1. surface-hydroxylated m-HfO₂(1̄11) (2.3 OH_t and 2.3 OH_br per nm²), Cl atom (bonded to Ti, and to Hf of the surface; one of 2 alike) of intact adsorbed TiCl4, 0.76 nm⁻² coverage: r2SCAN ΔSCF on r2SCAN+rVV10 geometries (remark: not checked against measurements; a bond of the surface opens) Cl 2p3/2 core-level shift with respect to Ti-bound Cl in gaseous TiCl₄ -2.15 eV, initial-state component of the Cl 2p3/2 binding energy shift with respect to Cl bound to Ti in gaseous TiCl₄ -1.02 eV, core-hole screening part of the Cl 2p3/2 CLS relative to Cl bonded to Ti in an isolated TiCl₄ molecule -1.13 eV
2. bare RuAl(110), Cl atom (bonded to Al and 2 Ru of the surface) of adsorbed atomic Cl, coverage 1.00 per nm²: PBEsol ΔSCF on r2SCAN+rVV10 geometries (remark: not checked against measurements) chemical shift of the chlorine 2p3/2 binding energy relative to chlorine bonded to hydrogen in HCl vapour, corrected by adding the work function of the adsorbate-free surface -3.64 eV
3. dimerized Si(100) (2×1) with a monolayer of H, one on each dimer atom, Cl atom (bonded to Ta; Cl-Ta 2.25 Å) of intact adsorbed TaCl5, 0.85 nm⁻² coverage: HSE06 ΔSCF on r2SCAN+rVV10 geometries (remark: not checked against measurements) Cl 2p3/2 XPS chemical shift with respect to the Cl atom of gas-phase TaCl₅ that is bound to Ta and lies 2.27 Å from its non-hydrogen neighbour -1.66 eV
4. pristine AlN(101̄0), Cl atom (bonded to Al, and to Al of the surface) of intact adsorbed AlMe2Cl, 1.08 nm⁻² coverage: HSE06 ΔSCF on r2SCAN+rVV10 geometries (remark: not checked against measurements; at best metastable, as a reacted form is lower) core-level Cl 2p3/2 binding-energy shift (relative to Cl bonded to Al in gaseous AlMe2Cl) -0.56 eV
5. pristine Ru(0001), Cl atom (bonded to 3 Ru of the surface; one of 3 alike) of the adsorbed product of the step TiCl2* → TiCl* + Cl* (earlier: TiCl4 dissociates at its bond to Cl, then the fragment gives Cl to the face), 0.99 nm⁻² coverage: r2SCAN ΔSCF on r2SCAN+rVV10 geometries (remark: not checked against measurements; the product may have lower forms) chemical shift of the chlorine 2p3/2 binding energy relative to chlorine bonded to titanium in TiCl₄ vapour, corrected by adding the work function of the adsorbate-free surface -2.12 eV, ΔBE_initial(Cl 2p3/2) vs. Cl bonded to Ti in TiCl₄(g), with Φ of the adsorbate-free surface added 0.70 eV, final-state effect on the Cl 2p3/2 core-electron binding energy shift from Cl bonded to Ti in gaseous TiCl₄, with energy scales aligned by adding the adsorbate-free surface's work function -2.82 eV
6. (0001)-oriented α-Al₂O₃ with its surface hydroxylated to 15.3 bridging OH per nm², Cl atom (in Cl2HSi; bonded to Si; accepting an H bond from O; one of 2 alike) of the adsorbed product of the step O-H* + SiHCl3 → O-SiHCl2* + HCl, 0.73 nm⁻² coverage: HSE06 ΔSCF on r2SCAN+rVV10 geometries (remark: not checked against measurements; the product may have lower forms) Cl 2p3/2 core-level shift with respect to Si-bound Cl in gaseous SiHCl₃ -2.52 eV
7. (101)-oriented α-cristobalite SiO₂ with a single-silanol surface concentration of 4.9 × 10¹⁴ cm⁻², Cl atom (in Cl4Si2; bonded to Si; one of 4 alike) of the adsorbed product of the step O-Si(SiCl3)Cl2* + H → O-Si(SiCl3)Cl* + HCl (earlier: Si2Cl6 binds at O-H and loses Cl as HCl; SiCl3 = trichlorosilyl), 0.61 nm⁻² coverage: PBEsol ΔSCF on r2SCAN+rVV10 geometries (remark: not checked against measurements; the product may have lower forms) Cl 2p3/2 core-level shift with respect to Si-bound Cl in gaseous Si₂Cl₆ -0.70 eV
8. pristine Rh(111), Cl atom (in C2H6ClSi; bonded to Si, and to Rh of the surface) of reacted SiMe2Cl2 (split into C2H6ClSi (on Rh) and Cl (on Rh)), 1.01 nm⁻² coverage: PBEsol ΔSCF on r2SCAN+rVV10 geometries (remark: not checked against measurements; other products may be lower) core-level Cl 2p3/2 binding-energy shift (relative to Cl bonded to Si in gaseous SiMe2Cl2, after adding the adsorbate-free surface's work function) -1.73 eV
9. β-Si₃N₄(0001) (6.0 NH₂/nm², 6.0 NH/nm²), Cl atom (in Cl4Mo; bonded to Mo; one of 4 alike) of the adsorbed product of the step N-H* + MoCl5 → N-MoCl4* + HCl, 0.67 nm⁻² coverage: r2SCAN ΔSCF on r2SCAN+rVV10 geometries (remark: not checked against measurements; the product may have lower forms) Cl 2p3/2 core-level shift with respect to H-bound Cl in gaseous HCl -5.66 eV, initial-state component of the Cl 2p3/2 binding energy shift with respect to Cl bound to H in gaseous HCl -2.89 eV, core-hole screening part of the Cl 2p3/2 CLS relative to Cl bonded to H in an isolated HCl molecule -2.77 eV
10. Mo(110)-(2×1)-O (θ = 1/2, 3-fold hollow sites), Cl atom (in Cl2HSi; bonded to Si; one of 2 alike) of reacted SiHCl3 (split into Cl2HSi (on O) and Cl (on Mo)), 0.89 nm⁻² coverage: RPBE ΔSCF on r2SCAN+rVV10 geometries (remark: not checked against measurements; other products may be lower) chemical shift of the chlorine 2p3/2 binding energy relative to chlorine bonded to silicon in SiHCl₃ vapour, corrected by adding the work function of the adsorbate-free surface -1.35 eV
11. bare Cu(111), Cl atom (in C3H7Cl2Si; bonded to Si) of reacted Si(nPr)Cl3 (split into C3H7Cl2Si (on Cu) and Cl (on Cu)), coverage 1.14 per nm²: PBEsol ΔSCF on r2SCAN+rVV10 geometries (remark: not checked against measurements; other products may be lower) core-level Cl 2p3/2 binding-energy shift (relative to Cl bonded to Si in gaseous Si(nPr)Cl3, after adding the adsorbate-free surface's work function) -2.28 eV
12. clean NiSi(010) surface (indexed in Pnma with b as the shortest axis), Cl atom (bonded to Si, and to Ni of the surface) of intact adsorbed SiH3Cl, 0.89 nm⁻² coverage: RPBE ΔSCF on r2SCAN+rVV10 geometries (remark: not checked against measurements; the thin slab distorts; the surface is metastable, as it has a lower form; partly dissociated, with a bond stretched by over 18%; at best metastable, as a reacted form is lower) chemical shift of the chlorine 2p3/2 binding energy relative to chlorine bonded to silicon in SiH₃Cl vapour, corrected by adding the work function of the adsorbate-free surface -3.54 eV
13. Ir(111) surface with a 1/4 ML (2×2) oxygen overlayer in fcc hollow sites, Cl atom (in Cl4Ta; bonded to Ta, and to Ir of the surface; Cl-Ta 2.79 Å, Cl-surface Ir 2.37 Å) of reacted TaCl5 (split into Cl4Ta (on Ir and O) and Cl (on Ir)), 0.98 nm⁻² coverage: RPBE ΔSCF on r2SCAN+rVV10 geometries (remark: not checked against measurements; other products may be lower) Cl 2p3/2 core-electron binding energy (CEBE) shift, with the work function of the surface without adsorbate added, vs. the mean CEBE of the inequivalent Cl atoms attached to Ta in an isolated TaCl₅ molecule -2.72 eV
14. pristine am-InGaZnO₄ surface, Cl atom (bonded to Si, and to Zn of the surface) of intact adsorbed SiCl4, 0.86 nm⁻² coverage: r2SCAN ΔSCF on r2SCAN+rVV10 geometries (remark: not checked against measurements; one small patch, and a learned potential made the glass; at best metastable, as a reacted form is lower) Cl 2p3/2 core-level shift with respect to Si-bound Cl in gaseous SiCl₄ -1.13 eV, initial-state component of the Cl 2p3/2 binding energy shift with respect to Cl bound to Si in gaseous SiCl₄ 0.46 eV, core-hole screening part of the Cl 2p3/2 CLS relative to Cl bonded to Si in an isolated SiCl₄ molecule -1.59 eV
15. pristine Co(0001), Cl atom (in Cl3Hf; bonded to Hf; one of 2 alike) of the adsorbed product of the step HfCl4 → HfCl3* + Cl*, 1.19 nm⁻² coverage: r2SCAN ΔSCF on r2SCAN+rVV10 geometries (remark: not checked against measurements; the product may have lower forms) chemical shift of the chlorine 2p3/2 binding energy relative to chlorine bonded to hafnium in HfCl₄ vapour, corrected by adding the work function of the adsorbate-free surface -2.36 eV, ΔBE_initial(Cl 2p3/2) vs. Cl bonded to Hf in HfCl₄(g), with Φ of the adsorbate-free surface added -0.05 eV, final-state effect on the Cl 2p3/2 core-electron binding energy shift from Cl bonded to Hf in gaseous HfCl₄, with energy scales aligned by adding the adsorbate-free surface's work function -2.31 eV